Calculated properties

Calculations on a silicon interstitial defect in Te-I with DD-RSH-CAM (remark: an unsure finite-size correction; a lower state may be missing; spin-orbit coupling matters here, and is left out; a charge may not be stable; this method missed its lab check) yield a transition level below conduction band (+2/0) of 0.28 eV.
Calculations on F on O's site next to La on Zr's site in monoclinic ZrO2 [P21/c] (charge +1, spin 1/2, on the O site with 3 Zr at a mean 2.09 Å, about C1 symmetry, nucleus: Zr with 7 O at 2.02 to 2.37 Å, 2.12 Å from the atom with the most spin) with r2SCAN on HSE06 geometries (remark: a lower, rearranged state exists) yield a quadrupole coupling eQVzz/h of ⁹¹Zr of -45.3 MHz and a net spin on the atom (in its Voronoi cell) of -0.013 electrons.
Calculations on an O atom (neighbours Zn at 1.99 Å (which has 4 O), Zn at 2.00 Å (4 O), Zn at 2.07 Å (4 O), In at 2.33 Å (6 O), In at 2.34 Å (6 O)) in amorphous indium zinc oxide with an atomic In:Zn ratio of 1:5 (defect-free, melt-quenched sample 5, broadened by 1 eV, energy scale aligned to the experimental peak of ZnO) with LAK with a full core hole on r2SCAN geometries (remark: not checked against measurements; a learned potential made the glass) yield a peak cross-section of the O K-edge absorption (1st of 4 peaks) of 0.97 Mb, a peak cross-section of the O K-edge absorption (2nd of 4 peaks) of 0.90 Mb, a peak cross-section of the O K-edge absorption (3rd of 4 peaks) of 1.07 Mb and a peak cross-section of the O K-edge absorption (4th of 4 peaks) of 0.31 Mb.
With r2SCAN, we obtain for a Ga atom (bonded to 4 O; 3.04 Å from the defect) at an O vacancy holding one H (charge +1; as H on metal; the missing O was bonded to 1 Ga and 3 Zn; nearest metals Zn at 1.7 Å, Zn at 2.1 Å, Zn at 2.2 Å, Ga at 3.0 Å and Zn at 3.4 Å) in amorphous gallium zinc oxide with an atomic Ga:Zn ratio of 1:5 (remark: such values missed their lab check; a learned potential made the glass) a quadrupole coupling C_Q of ⁷¹Ga of 24.6 MHz and a field-gradient asymmetry η of 0.25.
With HISS, we obtain for an As vacancy near the interface of Al2O3 on In0.5Ga0.5As(110) (5.0 Å into the In0.5Ga0.5As from interface 1, the upper (110) face of In0.5Ga0.5As against Al2O3, at a site bonded to 2 Ga + 2 In) (remark: one site in one model; a metastable level in HSE06; includes a wider rearrangement of the stack; the same calculation in HSE06 missed its lab check) a transition level above valence band of In0.5Ga0.5As (0/-1) of 0.62 eV.
With LDA, we obtain for a bilayer of PtSSe (Se-Pt-S from the bottom) on PtSSe (S-Pt-Se from the bottom) in AbC CbA stacking (sites lettered from the bottom, anions in capitals) (remark: not checked against measurements) an energy relative to AbC AcB stacking of 110.80 meV per unit cell and an interlayer spacing between the facing atomic planes of 3.758 Å.
Calculations on the reaction AlH3(N(CH3)3)* → AlH3* + N(CH3)3* on Al-terminated Al3Ti(110) precovered with 10.0 Cl per nm² (1.4 nm² cell) with rev-vdW-DF2 (remark: the layer has a lower arrangement that the search missed; the barrier may be too high, as the path starts above the reactants' lowest state; the saddle has no imaginary mode on a rigid slab; the surface itself rearranges; the layer rearranges into a higher form than its reference, and a lower one may exist; may include a further rebuilding of the surface) yield a Al-N distance in the transition state (breaking bond) of 3.04 Å, a net Bader charge on the adsorbate in the transition state of -0.32 e and a zero-point correction to the forward barrier of 0.00 eV.
Calculations on Mn on Al's site in α-Al2O3 [R-3c] (charge 0, spin 2, about C1 symmetry, nucleus: O with 3 Al at 1.83 to 1.95 Å and 1 Mn at 1.97 Å, 1.97 Å from the atom with the most spin) with r2SCAN on HSE06 geometries yield a quadrupole coupling eQVzz/h of ¹⁷O of 2.12 MHz and a net spin on the atom (in its Voronoi cell) of 0.081 electrons.
Calculations on an O atom (bonded to 1 In and 2 Ga; 3.48 Å from the defect) at an O vacancy holding one H (charge -1; as H on metal; the missing O was bonded to 2 In and 1 Ga; nearest metals Zn at 1.6 Å, Ga at 1.7 Å, In at 2.3 Å, In at 2.5 Å and In at 3.7 Å) in amorphous oxide with a metal composition of In:Ga:Zn = 1:2:1 with HSE06 on r2SCAN geometries (remark: such values missed their lab check; a learned potential made the glass; metals trap two of the electrons, and in HSE06 such forms are almost never as stable as charge +1) yield a quadrupole coupling C_Q of ¹⁷O of 5.26 MHz.
Calculations on the band of the C-H stretch of CH bonded to three Si (one mode per cell) at the reacting site before the step Cl* + H* → HCl(g) (at the two atoms of one dimer (Si-Cl and C-H)) on otherwise clean Si(001)-2×1 (2.4 nm² cell) with rev-vdW-DF2 yield a harmonic wavenumber of 2912 cm-1.
With RPBE//rev-vdW-DF2, we obtain for dissociation of adsorbed AlClI into AlCl* and I* on Al-terminated NiAl(100) (remark: this method puts whole depositions too far uphill) a reaction energy (each species adsorbed separately) of -0.75 eV.
With LAK on r2SCAN geometries, we obtain for a Ga atom (bonded to 4 O; 2.76 Å from the defect) at an O vacancy (charge +2; the missing O was bonded to 1 Ga and 3 Zn; nearest metals Zn at 2.3 Å, Zn at 2.5 Å, Zn at 2.6 Å, Ga at 2.8 Å and Zn at 3.2 Å) in amorphous oxide with a metal composition of In:Ga:Zn = 1:3:6 (remark: such values missed their lab check; a learned potential made the glass; includes a lasting rearrangement of the glass) a quadrupole coupling C_Q of ⁷¹Ga of -19.5 MHz.
Calculations on an In atom (with a share of the trapped electrons; neighbours O at 2.07, 2.11, 2.26 and 2.28 Å; nearest metal In at 3.14 Å; 1.95 Å from the defect) at an O vacancy (charge 0; the missing O was bonded to 4 In; nearest metals In at 2.0 Å, In at 2.2 Å, In at 2.5 Å, In at 2.5 Å and In at 3.4 Å) in amorphous In2O3 with HSE06 on r2SCAN geometries (remark: such values missed their lab check, which had only other elements; a learned potential made the glass; it may ionize in a larger cell) yield a quadrupole coupling C_Q of ¹¹⁵In of -215 MHz and a field-gradient asymmetry η of 0.38.
With rev-vdW-DF2, we obtain for the surface reaction Zn(C2H5)F_ads → ZnF_ads + C2H5_ads over Pt(111) (remark: this method puts whole depositions too far uphill) a reaction energy (each species adsorbed separately) of -1.18 eV.
Calculations on a complex of a carbon-site vacancy and a magnesium dopant on a silicon site in 4H-CSi [P63mc, No. 186] (lowest-energy configuration for each charge state) with r2SCAN (remark: its two charges lie on unlike sites or axes; not checked against measurements) yield a transition level above valence band (+1/0) of 0.13 eV, a pressure coefficient of the transition level's height above the valence band (+1/0) of 1 meV/GPa and a pressure coefficient of the transition level's depth below the conduction band (+1/0) of 2 meV/GPa.
With ωB97X-D3(BJ), we obtain for gaseous YCl3(PMe3)⁺ (doublet, cation of: trichloro(trimethylphosphine)yttrium) a Y-Cl distance (center to ligand) of 2.426 Å, a Y-P distance of 3.232 Å, a smallest Cl-Y-Cl angle of 108 degrees, a largest Cl-Y-Cl angle of 109 degrees, a smallest Cl-Y-P angle of 69 degrees and a largest Cl-Y-P angle of 70 degrees.
Calculations on the reaction Co(cyclo[C(CHCH3)CHCHCHCH])* → Co* + cyclo[C(CHCH3)CHCHCHCH]* on Co/Si-terminated CoSi2(110) with harmonic transition-state theory on rev-vdW-DF2 (remark: this method missed its lab check on barriers; the surface itself rearranges) yield a log10 of the forward rate constant in s⁻¹ (200 °C) of 7.5, a log10 of the forward rate constant in s⁻¹ (300 °C) of 8.8 and a log10 of the forward rate constant in s⁻¹ (400 °C) of 9.6.
Calculations on Cl on O's site in amorphous InGaZnO4 (mean over sites) with DD-PBE0 (remark: a learned potential made the glass; not checked against measurements; a lower hop is often missed; one hop doesn't show how mobile it is) yield a lowest single-hop barrier (charge +1, Cl moves to another place) of 1.87 eV.
With transition-state theory on r2SCAN+rVV10, we obtain for the reaction O-H* + O-Zr(OH)3* → (O)2Zr(OH)2* + H2O (condensation; following O-H* + ZrCl4 → O-ZrCl3* + HCl and then O-ZrCl3* + H2O → O-ZrCl2(OH)* + HCl and then O-ZrCl2(OH)* + H2O → O-ZrCl(OH)2* + HCl and then O-ZrCl(OH)2* + H2O → O-Zr(OH)3* + HCl; the grafted Zr is bonded to one O and one OH of the surface) on OH-functionalized amorphous SiO2 (4.1 groups/nm²) (1.45 nm² supercell) (remark: not checked against measurements; may be largely strain; one patch of a glass that a learned potential made; the products lie above the transition state) a log10 of the rate constant of crossing the barrier in s⁻¹ (100 °C) of 8.4, a log10 of the rate constant of crossing the barrier in s⁻¹ (200 °C) of 9.3, a log10 of the rate constant of crossing the barrier in s⁻¹ (300 °C) of 9.9 and a log10 of the rate constant of crossing the barrier in s⁻¹ (400 °C) of 10.3.
With HSE06 on r2SCAN+rVV10 geometries, we obtain for (Na, Nb) co-substituted perovskite BaTiO3 (2 Na on Ba sites and 2 Nb on Ti sites per 8 formula units) (SG Cm, 1 SQS cell, unstressed) (remark: not checked against measurements) a theoretical band gap of 3.5 eV.
With r2SCAN-D4//ωB97X-D3(BJ), we obtain for an intermediate of the gas-phase oxygen transfer Ir(CH2CHCH2)(CO)3 + N2O → IrO(CH2CHCH2)(CO)3 + N2 (singlet, in which the incoming O or N is bound to a CO's carbon) (remark: not checked against measurements) an enthalpy at 298 K relative to the separated reactants of -197.8 kJ/mol.
With ωB97X-D3(BJ), we obtain for the product complex of the gas-phase ligand exchange InF3 + GeH4 → InHF2 + GeH3F (singlet) an entropy at 298 K and 1 bar relative to the separated reactants of -122.8 J/(mol K) and a total Hirshfeld charge on the first reactant's atoms of -0.25 e.
With r2SCAN, we obtain for an O atom (bonded to 2 In, 1 Ga and 1 Zn; 3.07 Å from the defect) at an O vacancy with one H 2.1 Å away (charge -1; as H on metal; the missing O was bonded to 3 In; the metals nearest to the vacant site are In at 1.8 Å, In at 2.1 Å, In at 2.5 Å, In at 3.7 Å and In at 3.7 Å) in amorphous oxide with a metal composition of In:Ga:Zn = 3:1:2 (remark: such values missed their lab check; a learned potential made the glass; the structure isn't a minimum in HSE06; it may ionize in a larger cell; metals trap two of the electrons, and in HSE06 such forms are almost never as stable as charge +1) a quadrupole coupling C_Q of ¹⁷O of -3.71 MHz and a field-gradient asymmetry η of 0.80.
Calculations on a niobium dopant on a zinc site in zinc-blende SZn with HSE06 (remark: less sure for a partly filled d or f shell; the host's gap may be too narrow) yield a transition level above valence band (+2/+1) of 0.74 eV, a transition level below conduction band (+2/+1) of 2.64 eV, a transition level above valence band (+1/0) of 2.71 eV and a transition level below conduction band (+1/0) of 0.67 eV.